{"compound": "V5Mo", "space_group": "#164", "system": "+2.4% (0001) biaxial strain", "method": "HSE", "volume [Å³/atom]": 13.7}
{"compound": "ordered Cd0.6Zn0.4S0.2Te0.8", "space_group": "#8", "system": "-1.2% (010) biaxial strain", "method": "Stillinger-Weber (force field)", "volume [Å³/atom]": 29.3}